First-principles data

Crystal & Space group & Case & experiment & Theory & Electron affinity (EA) [eV] \\
\hline
PtCaP & #26 & (110)-oriented surface, 11.5 Å thick & - & rev-vdW-DF2 & 3.69 \\
InSiS$_3$ & - & isolated sheet & - & PBEsol & 4.40 \\
NiScLaS$_3$ & #11 & (010)-oriented surface, 9.3 Å thick & - & HSE06 & 4.13 \\
Na$_3$Sr$_2$CaSb$_2$Bi & #38 & (010)-oriented surface, 20.9 Å thick & - & HISS & 1.96 \\
potassium dititanate & #12 & (010)-oriented surface, 5.7 Å thick & - & HSE06 & 1.23 \\
VAgCs$_2$S$_4$ & #70 & (010)-oriented surface, 13.9 Å thick & - & r2SCAN & 3.45 \\
AlSiO$_3$ & #162 & (10$\bar{1}$0)-oriented surface, 12.3 Å thick & - & PBEsol & 2.19 \\
FrNa2Bi & - & (010) film, about 8 Å thick (on the ordered crystal's own axes) & - & TASK & 0.77 \\
ordered Sn$_{0.5}$Ge$_{0.5}$Se & #14 & isolated sheet, number of layers: 1 & - & TM & 3.32 \\
Ga$_2$SeTe$_2$ & #9 & (010)-oriented surface, 14.0 Å thick & - & HSE06 & 4.08 \\
NaTl2AlF6 & Fm-3m & (110) surface, 8.8 Å film & - & vdW-DF3-opt2 & 3.07 \\
Ga$_2$TiF$_8$ & #12 & (010)-oriented surface, 3.4 Å thick & - & HSE06 & 5.29 \\
YScN2 & I41/amd & (110) surface, 16.6 Å film & - & HSEsol & 2.29 \\
ScBi2S4Cl & C2/m & (010) surface, 9.8 Å film & - & r2SCAN & 4.76 \\
ordered In$_{0.25}$Ga$_{0.25}$Al$_{0.5}$P & #121 & (100)-oriented surface, 5.6 Å thick & - & r2SCAN+rVV10 & 4.21 \\
GaHg$_2$CsTe$_4$ & #23 & (001)-oriented surface, 4.7 Å thick & - & HSE06 & 2.87 \\
Sc$_2$Ge$_2$Se$_5$ & #8 & (010)-oriented surface, 5.5 Å thick & - & r2SCAN & 3.45 \\
Al$_2$InNAs$_2$ & #156 & (11$\bar{2}$0)-oriented surface, 9.6 Å thick & - & r2SCAN+rVV10 & 4.54 \\
ordered In$_{0.5}$Ga$_{0.5}$P & #26 & (110)-oriented surface, 10.3 Å thick & - & BLYP+D3(BJ) & 3.42 \\
Ruddlesden-Popper Cd$_2$Rb$_3$Cl$_7$ & - & (001)-oriented surface, 13.1 Å thick & - & r2SCAN+D4 & 3.09 \\
Ca3N2 & C2/m & (100) surface, 4.9 Å film & - & PBEsol & 2.42 \\
TaInOBr$_4$ & #5 & isolated sheet, 2L & - & TASK & 4.78 \\
α-PbO2-type titanium dioxide & - & (110)-oriented surface, 10.5 Å thick & TiO2 (phase not stated): electron affinity 4.8 eV (single crystal, (110) face, derived from measured work function minus bulk Fermi level depth, UPS and conductivity) & HSE06 & 4.05 \\
BiCoRbCl$_6$ & #149 & (11$\bar{2}$0)-oriented surface, 10.0 Å thick & - & r2SCAN & 4.82 \\